Task: estimate the r²SCAN shifted to the HSE06 gap result for InPuO₄ (Cmmm, No. 65).
Answer: refractive index at 589 nm for light polarized along a 2.39, refractive index at 589 nm for light polarized along b 2.07 and refractive index for 589 nm light polarised parallel to the c-axis 2.53

Task: estimate the r²SCAN+rVV10 shifted to the HSE06 gap result for CuNi(CN)4 (Cmcm).
Answer: direct absorption edge (α = 1 μm⁻¹) 3.86 eV, calculated absorption onset relative to the band gap 0.03 eV, direct absorption edge (α = 10 μm⁻¹) 4.90 eV, direct optical absorption coefficient α at λ = 589 nm 0.00 per μm and photovoltaic efficiency limit of a 0.5 μm film from direct optical transitions 0.1 %

Task: estimate the r2SCAN result for Hf₆TiIn (P4/mmm, No. 123).
Answer: maximum ρλ over the transport axes 21.9 ×10⁻¹⁶ Ω m²

Q: What does r²SCAN+rVV10 shifted to the HSE06 gap give for AlSb2Te2BrCl4 (C2/c)?
A: The long-wavelength refractive index is 2.74, the optical dielectric constant is 7.50, the refractive index at 589 nm is 3.23, the long-wavelength Δn is 0.425, the birefringence Δn at 589 nm is 1.032 and the direct absorption edge (α = 1 μm⁻¹) is 1.75 eV.